First-principles data

carbon-depositing step CCCC* → CCC* + C* on mixed cobalt/silicon-terminated CoSi(100)
functional: harmonic transition-state theory on optB88-vdW//rev-vdW-DF2
remark: the same calculation in rev-vdW-DF2 missed its lab check on barriers; the surface itself rearranges
log₁₀ of the forward rate constant kf (s⁻¹) at 200 °C: 1.7
log₁₀ of the forward rate constant kf (s⁻¹) at 300 °C: 3.5
log₁₀ of the forward rate constant kf (s⁻¹) at 400 °C: 4.8
log10 of the reverse rate coefficient in s⁻¹ per surface site at 300 °C, for unit coverages of the reacting species: 7.9

reaction Al(CH3CH(CH3)O)(C2H5)2* → Al(CH3CH(CH3)O)(C2H5)* + C2H5* on Al-terminated γ-TiAl(110)
functional: harmonic transition-state theory on rev-vdW-DF2
remark: this method missed its lab check on barriers
log₁₀ of the forward rate constant kf (s⁻¹) at 200 °C: 12.3
log₁₀ of the forward rate constant kf (s⁻¹) at 300 °C: 12.3
log₁₀ of the forward rate constant kf (s⁻¹) at 400 °C: 12.4
log10 of the reverse rate coefficient in s⁻¹ per surface site at 300 °C, for unit coverages of the reacting species: 10.9
log10 of the fraction of gas-phase collisions with the surface that lead to reaction at 300 °C: 0.0

SiH₃F(a) → SiH₃(a) + F(a) on the Si-terminated (111) face of TiSi₂, Strukturbericht C54
functional: harmonic transition-state theory on rev-vdW-DF2
remark: this method missed its lab check on barriers; the saddle has no imaginary mode on a rigid slab
log₁₀ of the forward rate constant kf (s⁻¹) at 200 °C: 6.4
log₁₀ of the forward rate constant kf (s⁻¹) at 300 °C: 7.4
log₁₀ of the forward rate constant kf (s⁻¹) at 400 °C: 8.1
log10 of the reverse rate coefficient in s⁻¹ per surface site at 300 °C, for unit coverages of the reacting species: 7.8
log10 of the fraction of gas-phase collisions with the surface that lead to reaction at 300 °C: -4.6

*NH₂NH → *NHNH + *H over Ni(111)
functional: harmonic transition-state theory on rev-vdW-DF2
remark: this method missed its lab check on barriers
log₁₀ of the forward rate constant kf (s⁻¹) at 200 °C: 2.7
log₁₀ of the forward rate constant kf (s⁻¹) at 300 °C: 4.6
log₁₀ of the forward rate constant kf (s⁻¹) at 400 °C: 6.0
log10 of the reverse rate coefficient in s⁻¹ per surface site at 300 °C, for unit coverages of the reacting species: 4.2

the reaction CH2CC* → CHCC* + H* on Al-terminated RuAl(100)
functional: harmonic transition-state theory on optB88-vdW//rev-vdW-DF2
remark: the same calculation in rev-vdW-DF2 missed its lab check on barriers
log₁₀ of the forward rate constant kf (s⁻¹) at 200 °C: 0.3
log₁₀ of the forward rate constant kf (s⁻¹) at 300 °C: 2.7
log₁₀ of the forward rate constant kf (s⁻¹) at 400 °C: 4.4
log10 of the reverse rate coefficient in s⁻¹ per surface site at 300 °C, for unit coverages of the reacting species: 3.6

breakdown of Al(C₂H₅)₂Cl already adsorbed on Al/Co-terminated CoAl(110) into Al(C₂H₅)Cl* and C₂H₅*
functional: harmonic transition-state theory on RPBE//rev-vdW-DF2
log₁₀ of the forward rate constant kf (s⁻¹) at 200 °C: 11.7
log₁₀ of the forward rate constant kf (s⁻¹) at 300 °C: 11.8
log₁₀ of the forward rate constant kf (s⁻¹) at 400 °C: 11.9
log10 of the reverse rate coefficient in s⁻¹ per surface site at 300 °C, for unit coverages of the reacting species: 7.0
log10 of the fraction of gas-phase collisions with the surface that lead to reaction at 300 °C: -2.9

dissociation of adsorbed CH₃NH₂ into adsorbed CH₂NH₂ and H on the N/Ti-terminated TiN(100) surface
functional: harmonic transition-state theory on r2SCAN+rVV10//rev-vdW-DF2
remark: the same calculation in rev-vdW-DF2 missed its lab check on barriers
log₁₀ of the forward rate constant kf (s⁻¹) at 200 °C: -3.3
log₁₀ of the forward rate constant kf (s⁻¹) at 300 °C: -0.6
log₁₀ of the forward rate constant kf (s⁻¹) at 400 °C: 1.2
log10 of the reverse rate coefficient in s⁻¹ per surface site at 300 °C, for unit coverages of the reacting species: 5.8
log10 of the fraction of gas-phase collisions with the surface that lead to reaction at 300 °C: -8.1

splitting of Si₂Cl₆* into 2 SiCl₃* on the silicon-terminated (210) plane of TiSi (b the shortest axis, a the longest)
functional: harmonic transition-state theory on rev-vdW-DF2
remark: this method missed its lab check on barriers; DFT didn't follow the whole path
log₁₀ of the forward rate constant kf (s⁻¹) at 200 °C: 8.9
log₁₀ of the forward rate constant kf (s⁻¹) at 300 °C: 9.6
log₁₀ of the forward rate constant kf (s⁻¹) at 400 °C: 10.1
log10 of the reverse rate coefficient in s⁻¹ per surface site at 300 °C, for unit coverages of the reacting species: -10.5
log10 of the fraction of gas-phase collisions with the surface that lead to reaction at 300 °C: -0.1

the reaction cyclo[C(CH3)(O)CHCHCHCH]* → (MeCp)* + O* on Ru(0001)
functional: harmonic transition-state theory on optB88-vdW//rev-vdW-DF2
remark: the same calculation in rev-vdW-DF2 missed its lab check on barriers
log₁₀ of the forward rate constant kf (s⁻¹) at 200 °C: 11.6
log₁₀ of the forward rate constant kf (s⁻¹) at 300 °C: 11.8
log₁₀ of the forward rate constant kf (s⁻¹) at 400 °C: 12.0
log10 of the reverse rate coefficient in s⁻¹ per surface site at 300 °C, for unit coverages of the reacting species: -1.4

reaction Ir(cyclo[CH2CH2CHCHCH2CHCHCH])(EtCp)* → Ir(EtCp)* + cyclo[CH2CH2CHCHCH2CHCHCH]* on Al/Ir-terminated IrAl(110)
functional: harmonic transition-state theory on optB88-vdW//rev-vdW-DF2
remark: the same calculation in rev-vdW-DF2 missed its lab check on barriers
log₁₀ of the forward rate constant kf (s⁻¹) at 200 °C: 4.5
log₁₀ of the forward rate constant kf (s⁻¹) at 300 °C: 6.0
log₁₀ of the forward rate constant kf (s⁻¹) at 400 °C: 7.1
log10 of the reverse rate coefficient in s⁻¹ per surface site at 300 °C, for unit coverages of the reacting species: 1.4

dissociation step *CH₃C(O)₂CHC(CH₃)O → *CH₃C(CH)O + *CH₃C(O)O on the (111) facet of Rh
functional: harmonic transition-state theory on optB88-vdW//rev-vdW-DF2
remark: the same calculation in rev-vdW-DF2 missed its lab check on barriers
log₁₀ of the forward rate constant kf (s⁻¹) at 200 °C: 11.5
log₁₀ of the forward rate constant kf (s⁻¹) at 300 °C: 11.8
log₁₀ of the forward rate constant kf (s⁻¹) at 400 °C: 12.0
log10 of the reverse rate coefficient in s⁻¹ per surface site at 300 °C, for unit coverages of the reacting species: -2.5

the reaction SiF3N(CH3)2* → N(CH3)2* + SiF3* on Si-terminated MnP-type RhSi(011) (axes b < a < c)
functional: harmonic transition-state theory on rev-vdW-DF2
remark: this method missed its lab check on barriers
log₁₀ of the forward rate constant kf (s⁻¹) at 200 °C: 10.0
log₁₀ of the forward rate constant kf (s⁻¹) at 300 °C: 10.4
log₁₀ of the forward rate constant kf (s⁻¹) at 400 °C: 10.7
log10 of the reverse rate coefficient in s⁻¹ per surface site at 300 °C, for unit coverages of the reacting species: 3.7
log10 of the fraction of gas-phase collisions with the surface that lead to reaction at 300 °C: -0.7